According to r²SCAN+rVV10, tetragonal Zr<sub>2</sub>TaTe<sub>2</sub> (I4/mmm) has a mass density of 8.47 g/cm^3, a decomposition energy ΔE<sub>d</sub> (compound minus competing phases) of 145 meV atom⁻¹, a cohesive energy of 5.78 eV/atom and a Fermi-level density of states of 0.43 per eV per atom. At the r²SCAN+D4 level, monoclinic La(OH)<sub>3</sub>·H<sub>2</sub>O (Cm) shows a mass density of 3.60 g/cm^3 and a decomposition energy ΔE<sub>d</sub> (compound minus competing phases) of 66 meV atom⁻¹. According to r²SCAN+rVV10, orthorhombic CsCu<sub>2</sub>Cl<sub>3</sub> (Cmcm) has a mass density of 4.15 g/cm^3, a decomposition energy ΔE<sub>d</sub> (compound minus competing phases) of 31 meV atom⁻¹ and a cohesive energy of 3.37 eV/atom. At the DFT-r2SCAN level, hexagonal CeNiAs (P6<sub>3</sub>/mmc) shows a mass density of 7.75 g/cm^3, a decomposition energy ΔE<sub>d</sub> (compound minus competing phases) of 30 meV atom⁻¹, a cohesive energy of 4.97 eV/atom and a Fermi-level density of states of 0.62 per eV per atom. According to r²SCAN+rVV10, cubic Na<sub>2</sub>CdTe (Fm-3m) has a mass density of 4.37 g/cm^3, a decomposition energy ΔE<sub>d</sub> (compound minus competing phases) of 249 meV atom⁻¹ and a cohesive energy of 2.10 eV/atom. At the r²SCAN+U level, FeO (C2/m) shows a mass density of 5.59 g/cm^3 and a Fermi-level density of states of 0.15 per eV per atom. When FeO (wüstite, Fm-3m) is measured, the density is 5.7 g/cm³. At the DFT-r2SCAN level, trigonal Li<sub>4</sub>Mg<sub>4</sub>Sn<sub>3</sub> (P-3m1) shows a mass density of 3.56 g/cm^3, a decomposition energy ΔE<sub>d</sub> (compound minus competing phases) of 32 meV atom⁻¹, a cohesive energy of 2.42 eV/atom and a Fermi-level density of states of 0.18 per eV per atom. According to DFT-r2SCAN, tetragonal SnGe<sub>2</sub>O<sub>6</sub> (P4<sub>2</sub>/mnm) has a mass density of 6.51 g/cm^3, a decomposition energy ΔE<sub>d</sub> (compound minus competing phases) of 36 meV atom⁻¹ and a cohesive energy of 4.92 eV/atom. At the DFT-r2SCAN level, orthorhombic ReOs<sub>6</sub> (Pnma) shows a mass density of 22.35 g/cm^3 and a Fermi-level density of states of 0.56 per eV per atom. At the DFT-r2SCAN level, orthorhombic Co<sub>3</sub>TeSe<sub>2</sub> (Pmmn) (spin polarization neglected) shows a mass density of 6.57 g/cm^3, a cohesive energy of 3.69 eV/atom and a Fermi-level density of states of 0.968 per eV per atom. At the DFT-PBE level, trigonal CaBe<sub>2</sub>As<sub>2</sub> (P-3m1) shows a mass density of 3.88 g/cm^3, a decomposition energy ΔE<sub>d</sub> (compound minus competing phases) of -130 meV atom⁻¹ and a cohesive energy of 3.68 eV/atom. According to r²SCAN+U, orthorhombic iron(II) phosphite (Pmn2<sub>1</sub>) has a mass density of 3.01 g/cm^3. At the r²SCAN+rVV10 level, hexagonal CsMoCl<sub>3</sub> (P-6m2) shows a mass density of 4.22 g/cm^3, a decomposition energy ΔE<sub>d</sub> (compound minus competing phases) of 200 meV atom⁻¹ and a cohesive energy of 3.62 eV/atom. According to DFT-r2SCAN, monoclinic Zn<sub>2</sub>Si<sub>2</sub>As<sub>3</sub>P (C2) has a mass density of 4.42 g/cm^3, a decomposition energy ΔE<sub>d</sub> (compound minus competing phases) of 4 meV atom⁻¹ and a cohesive energy of 3.34 eV/atom. According to r²SCAN+rVV10, Bi2TeCl (R-3m) has a mass density of 7.06 g/cm^3, a decomposition energy ΔE<sub>d</sub> (compound minus competing phases) of 23 meV atom⁻¹, a cohesive energy of 2.74 eV/atom and a Fermi-level density of states of 0.05 per eV per atom. At the r²SCAN+rVV10 level, Cs7Sr17I39 (P1) shows a mass density of 4.64 g/cm^3, a decomposition energy ΔE<sub>d</sub> (compound minus competing phases) of 24 meV atom⁻¹, a cohesive energy of 3.37 eV/atom and a Fermi-level density of states of 0.00 per eV per atom. At the DFT-r2SCAN level, tetragonal PdIn<sub>2</sub>Te<sub>4</sub> (I4/m) shows a mass density of 5.98 g/cm^3, a decomposition energy ΔE<sub>d</sub> (compound minus competing phases) of 24 meV atom⁻¹ and a cohesive energy of 2.98 eV/atom. According to DFT-r2SCAN, tetragonal BaSr<sub>2</sub>Ti<sub>2</sub>N<sub>5</sub> (I4/mmm) has a mass density of 4.91 g/cm^3, a decomposition energy ΔE<sub>d</sub> (compound minus competing phases) of 112 meV atom⁻¹, a cohesive energy of 5.21 eV/atom and a Fermi-level density of states of 0.18 per eV per atom. At the DFT-r2SCAN level, orthorhombic BaEr<sub>6</sub>Ir<sub>2</sub>Po<sub>2</sub> (Imm2) shows a mass density of 10.29 g/cm^3, a decomposition energy ΔE<sub>d</sub> (compound minus competing phases) of 154 meV atom⁻¹ and a Fermi-level density of states of 0.63 per eV per atom. At the DFT-r2SCAN level, 27R-silicon carbide shows a mass density of 3.22 g/cm^3, a decomposition energy ΔE<sub>d</sub> (compound minus competing phases) of -299 meV atom⁻¹ and a cohesive energy of 6.44 eV/atom. When SiC (R3m) is measured, the density is 3.21 g/cm³ (27R). When SiC (phase not stated) is measured, the cohesive energy is 283 kcal/mol (heat of vaporization). At the DFT-r2SCAN level, orthorhombic ScNiB<sub>2</sub> (Pnma) (spin polarization neglected) shows a mass density of 5.09 g/cm^3, a cohesive energy of 5.93 eV/atom and a Fermi-level density of states of 0.38 per eV per atom. According to HSEsol, tetragonal Y<sub>2</sub>SnTe<sub>3</sub> (P-4m2) has a mass density of 6.84 g/cm^3. According to DFT-r2SCAN, rhombohedral TlAgF<sub>6</sub> (R-3) has a mass density of 6.13 g/cm^3, a decomposition energy ΔE<sub>d</sub> (compound minus competing phases) of 45 meV atom⁻¹ and a cohesive energy of 2.82 eV/atom. According to DFT-r2SCAN, Li2NiH4 (I4/mmm) has a mass density of 2.46 g/cm^3, a cohesive energy of 2.79 eV/atom and a Fermi-level density of states of 0.11 per eV per atom. At the r²SCAN+U level, monoclinic Fe<sub>2</sub>VO<sub>5</sub> (Cc) shows a mass density of 4.87 g/cm^3 and a decomposition energy ΔE<sub>d</sub> (compound minus competing phases) of 19 meV atom⁻¹. According to r²SCAN+U, orthorhombic AgNiF<sub>3</sub> (Pnma) has a mass density of 6.11 g/cm^3 and a decomposition energy ΔE<sub>d</sub> (compound minus competing phases) of -8 meV atom⁻¹. At the r²SCAN+U+rVV10 level, rhombohedral NiVBr<sub>6</sub> (R-3) shows a mass density of 5.03 g/cm^3, a decomposition energy ΔE<sub>d</sub> (compound minus competing phases) of 129 meV atom⁻¹ and a Fermi-level density of states of 0.41 per eV per atom. According to r²SCAN+rVV10, RbSrLaI6 (P312) has a mass density of 3.81 g/cm^3, a decomposition energy ΔE<sub>d</sub> (compound minus competing phases) of 112 meV atom⁻¹ and a cohesive energy of 3.47 eV/atom. At the DFT-r2SCAN level, cubic silver(I) oxide (Pn-3m) shows a mass density of 7.15 g/cm^3, a decomposition energy ΔE<sub>d</sub> (compound minus competing phases) of -10 meV atom⁻¹ and a cohesive energy of 3.01 eV/atom. In the lab, it shows a density of 7.1 g/cm³ (293 to 298 K) and a cohesive energy of 849.32 kJ/mol (enthalpy of atomisation at 298.15 K). At the DFT-PBE level, rhombohedral B<sub>13</sub>C<sub>2</sub> (R-3m) shows a mass density of 2.44 g/cm^3, a decomposition energy ΔE<sub>d</sub> (compound minus competing phases) of -4 meV atom⁻¹, a cohesive energy of 6.54 eV/atom and a Fermi-level density of states of 0.24 per eV per atom. When B6.5C (alloy, R-3m) is measured, the density is 2.44 g/cm³ (X-ray). At the r²SCAN+rVV10 level, orthorhombic CsAgUS<sub>3</sub> (Cmcm) shows a mass density of 5.84 g/cm^3, a decomposition energy ΔE<sub>d</sub> (compound minus competing phases) of -70 meV atom⁻¹ and a cohesive energy of 4.62 eV/atom. According to DFT-PBE, tetragonal ThRu<sub>2</sub>Si<sub>2</sub> (I4/mmm) has a mass density of 9.36 g/cm^3, a decomposition energy ΔE<sub>d</sub> (compound minus competing phases) of -141 meV atom⁻¹, a cohesive energy of 6.72 eV/atom and a Fermi-level density of states of 0.51 per eV per atom.